DFT results

Ca1 Cd1 Ga3 (space group I$\bar{4}$m2, tetragonal) / PBEsol (remark: without LO-TO splitting) / ω$_{max}$(Γ) 249 cm^-1
Hg1 K1 Rb1 Sb1 (space group P6$_{3}$mc, hexagonal) / PET-OMAD-S (machine-learned potential) (remark: without LO-TO splitting) / ω$_{max}$(Γ) 105 cm^-1